Compound  Symmetry  System  Method  Remark  Result
hexagonal tantalum nitride TaN  P-6m2  helium trapped by the tantalum vacancy, helium with 6 N and 8 Ta in its coordination shell  DFT-r2SCAN  not checked against measurements  interstitial He–vacancy binding energy without zero-point correction (positive = attractive) 4.08 eV; Eb of interstitial He to the vacancy (with ZPE, Eb > 0 for attraction) 4.15 eV
clean (110) facet of Mo  -  reaction Mo(NtBu)2(NMe2)2 → Mo(NtBu)2(NMe2)* + NMe2* (Mo(NtBu)2(NMe2)2 = bis(tert-butylimido)bis(dimethylamido)molybdenum) at a full inhibitor layer of butylphosphonic acid (bound by BuPO3H2 → PC4H10O3* + ½ H2; 5.9 per nm²), less one molecule per cell,, 1.54 nm² periodic slab, gas held at 10 Pa  transition-state theory on rev-vdW-DF2//r2SCAN+rVV10  not checked against measurements; a surface atom is drawn up, over an unknown barrier; from a constrained structure, not a true saddle; its electronic state is in doubt; the inhibitors move aside, over an unknown barrier; the reference layer relaxed to a lower form; the top may be a constrained point on the way into the layer; with estimated vibrations  log10 of the forward rate constant from the adsorbed state (s⁻¹) at 250 °C -72.3
bare Ru(0001)  -  H2O adsorbed on a full inhibitor layer of HCOOH (bound by HCOOH → CHO2* + ½ H2; 7.6 per nm²), 1.57 nm² cell  r2SCAN+rVV10  -  shift in the slab cell's dipole moment caused by adsorption (positive end towards vacuum counted as positive) 0.09 e Å; work function change upon adsorption -0.11 eV; zero-point vibrational energy correction to E_ads 0.15 eV; entropy change on adsorption (harmonic approximation, 250 °C, 1 bar) -169 J/(mol K)
MeOH adsorbed on α-quartz SiO2(0001) with 9.7 geminal silanols per nm²  -  0.70 intact molecules per nm²  RPA@PBEsol//r2SCAN+rVV10  the same calculation in CCSD(T)-corrected RPA+rSE missed its lab check  Ead (negative values indicate attraction to the surface) -0.46 eV
additional Cl atom in a-Ta36Si14N50  -  ensemble average over cells, no zero-point contribution  RPBE on rescaled r2SCAN geometries  not checked against measurements; a most stable site has a host atom moved to another place, and a lower one may have been missed; the glass itself settled at a site, which makes this unsure; leaves out a cell with no converged saddle; for H in metallic glasses such barriers are mostly above the measured ones; a learned potential made the glass  diffusion barrier 3.94 eV
single fluorine adatom on the bare NiSi(010) surface indexed in the Pnma setting with b as the smallest lattice parameter  -  -  transition-state theory on rev-vdW-DF2 with r2SCAN+rVV10's prefactor  the same calculation in r2SCAN+rVV10 missed its lab check on barriers; probably depends on the cell's size; the thin slab distorts; the surface is metastable, as it has a lower form  surface-diffusion hop rate per path, second-lowest-barrier direction, 25 °C 2.5e-21 s⁻¹; surface-diffusion hop rate per path, second-lowest-barrier direction, 100 °C 1.3e-14 s⁻¹; surface-diffusion hop rate per path, second-lowest-barrier direction, 250 °C 6.1e-07 s⁻¹; surface-diffusion hop rate per path, second-lowest-barrier direction, 400 °C 0.011 s⁻¹
β-Si3N4(0001) with 6.0 OH and 6.0 NH per nm²  -  bis(ethylcyclopentadienyl)ruthenium adsorbed on a full inhibitor layer of (dimethylamino)trimethylsilane (bound by SiMe3(NMe2) + H* → SiC3H9* + C2H7N; 2.0 per nm²), less one molecule per cell,, 1.50 nm² cell  transition-state theory on optB88-vdW//r2SCAN+rVV10  not checked against measurements; the slab has a lower form; with estimated vibrations  activation energy for molecular desorption from the Arrhenius equation at 250 °C 1.28 eV; decadic logarithm of the molecular desorption rate constant in s⁻¹ at 150 °C 3.0; decadic logarithm of the molecular desorption rate constant in s⁻¹ at 250 °C 5.9; decadic logarithm of the molecular desorption rate constant in s⁻¹ at 350 °C 7.9
amorphous Ga-Zn-O with Ga:Zn = 1:5  -  O vacancy (charge +1; the missing O was bonded to 2 Ga and 1 Zn; nearest metals Ga at 1.8 Å, Ga at 2.0 Å, Zn at 2.6 Å, Zn at 3.0 Å and Zn at 3.4 Å)  DFT-HSE06  not checked against measurements; a learned potential made the glass  relative energy E_rel (zero at the mean of the two neighboring charge states, positive for a never-stable form) 0.51 eV
pair of neutral Cu and Xe atoms in vacuum  -  lowest electronic state found, relative to the separated-atom limit  scalar-relativistic LDA  not checked against measurements  pair interaction energy at an interatomic distance of 0.7 Å 727.5 eV; pair interaction energy at an interatomic distance of 0.8 Å 438.7 eV; pair interaction energy at an interatomic distance of 0.9 Å 264.6 eV; pair interaction energy at an interatomic distance of 1 Å 161.6 eV; pair interaction energy at an interatomic distance of 1.1 Å 100.7 eV; pair interaction energy at an interatomic distance of 1.2 Å 63.97 eV
dissociation of SiHOC(CH3)(CHC(CH3)(O))* into acac* and SiH* on Si-terminated NiSi2(111)  -  acac: acetylacetonate  r2SCAN+rVV10//rev-vdW-DF2  the same calculation in rev-vdW-DF2 missed its lab check  activation barrier relative to the adsorbed reactant 1.44 eV
Si2H6 adsorbed on Si-terminated TaSi2(10-12) precovered with 6.5 I per nm²  -  1.53 nm² cell  r2SCAN+rVV10//rev-vdW-DF2  the same calculation in rev-vdW-DF2 missed its lab check on clean surfaces; the surface itself rearranges; an adsorbed state may be short-lived; the search may have missed a lower arrangement of the layer  adsorption energy, with more negative values meaning stronger binding -0.39 eV
subsurface O_i in Al(111)  -  energetically most favourable site 2.15–4.3 Å into the slab, at 2.0 O atoms per square nanometre  RPBE on rescaled rev-vdW-DF2 geometries  the same calculation in rev-vdW-DF2 missed its lab check on pure metals  absorption energy E_abs (O from gaseous H2O minus H2, negative values exothermic) -0.68 eV; energy with respect to surface-adsorbed O 0.90 eV
an O vacancy with added F near the interface of amorphous HfO2 on amorphous In3GaZn2O8  -  0.5 Å into the amorphous In3GaZn2O8 from interface 1  DFT-HSE06  one site in one model; a lower structure may be missing; not checked against measurements  binding energy of F relative to a free F atom (positive if bound), Fermi level at the VBM of amorphous In3GaZn2O8 3.79 eV; E_bind of F (isolated-atom reference, positive = stable against loss of the atom), EF at mid-gap of amorphous In3GaZn2O8 4.92 eV
one Se atom on free-standing pristine hexagonal bilayer SiO2  -  at the transition state for passing through  RPBE-D3(0) on r2SCAN+rVV10 geometries  -  net magnetic moment 2 μ_B
orthorhombic zirconium palladium phosphide Zr5Pd9P7  Amm2  geometry optimized at the r²SCAN level, axis convention a < c < b  DFT-HSE06  -  ballistic-limit conductance per cross-sectional area, current crossing the (111) plane 0.161 ×10¹⁵ S/m²
hydroxylated monoclinic ZrO2(-111) facet bearing 4.5 bridging OH groups per square nanometer  -  reaction O-H* + Hf(NMe2)4 → O-Hf(NMe2)3* + HNMe2 (Hf(NMe2)4 = tetrakis(dimethylamido)hafnium) at a full inhibitor layer of acetylacetone (enol) (bound by Hacac + OH* → C5H7O2* + H2O; 3.0 per nm²), 1.33 nm² surface unit cell  r2SCAN+rVV10  not checked against measurements  energy change of reaction from isolated reactants to adsorbed products 1.92 eV
gas-phase reaction [FeCl2]2 → 2 FeCl2  -  -  ωB97M-V//PBE0-D3(BJ)  spin-contaminated; a ground state's spin is unsure  ΔH_diss at 298 K 142.3 kJ mol⁻¹; Gibbs energy change on reaction at 298 K and 1 bar 93 kJ mol⁻¹; Gibbs energy change on reaction at 500 K and 1 bar 58 kJ mol⁻¹; Gibbs energy change on reaction at 700 K and 1 bar 23 kJ mol⁻¹
amorphous 2:3:1 indium-gallium-zinc oxide  -  In atom (neighbours O at 2.10, 2.12, 2.22, 2.25 and 2.64 Å; H at 1.79 Å; nearest metal Ga at 3.25 Å; 1.79 Å from the defect) at interstitial H (charge -1; as H on metal; nearest metals In at 1.8 Å, Ga at 1.8 Å, Zn at 2.8 Å, Ga at 3.0 Å and In at 3.1 Å)  LAK ΔSCF on r2SCAN geometries  not checked against measurements; a learned potential made the glass; usually not the lowest form at this charge; without the cell's charged background, about 0.2 eV higher per unit of positive charge  In 3d core-level binding energy shift relative to the In average in the defect-free film -0.06 eV
WSi2 (C11b), (114)[1-10] symmetric tilt GB, Ti on W site  -  substitutional at a W site 1.1 Å from the GB plane, one solute per 0.82 nm²  DFT-r2SCAN  not checked against measurements  energy of the segregated solute minus that of the solute on a substitutional site in bulk WSi2 -0.23 eV
O at an interstitial site in amorphous InGaZnO4 formed by cooling at 3 K/ps  -  charge -1, with O bonded to Ga at 1.91 Å, Ga at 2.10 Å, In at 2.19 Å, In at 2.28 Å  DFT-r2SCAN  a learned potential made the glass  net Bader charge of that oxygen atom -1.32 e
the gas-phase ion-pair formation e⁻ + SiMeBr → SiBr⁺ + CH3⁻ + e⁻  -  -  ωB97M-V//ωB97X-D3(BJ)  not checked against measurements  thermodynamic threshold (T = 0 K) 10.21 eV
HF-mediated Si–N bond cleavage in the Si(NHSiH3)2(NH2)-NHSiH3 cluster model of SiN_x in water  -  microsolvated by 3 extra waters, 1 mol/L etchant, associative route  ωB97M-V/SMD//B3LYP-D4  this method missed its lab check  ΔG of the product complex vs. separated reactants (25 °C) -73.3 kJ mol⁻¹
amorphous Ga-Zn-O with Ga:Zn = 1:1  -  O atom (bonded to 2 Ga and 2 Zn; 3.81 Å from the defect) at interstitial H (charge +1; as a hydroxyl; nearest metals Ga at 2.4 Å, Ga at 2.6 Å, Zn at 2.6 Å, Zn at 2.6 Å and Zn at 2.6 Å)  HSE06 on r2SCAN geometries  such values missed their lab check; a learned potential made the glass; includes a lasting rearrangement of the glass  ¹⁷O quadrupolar coupling constant C_Q 2.67 MHz
the gas-phase dissociative electron attachment e⁻ + OsBr4 → OsBr3⁻ + Br  -  -  PBE0-D3(BJ)//ωB97X-D3(BJ)  not checked against measurements; a ground state's spin is unsure  thermodynamic threshold (T = 0 K) -0.36 eV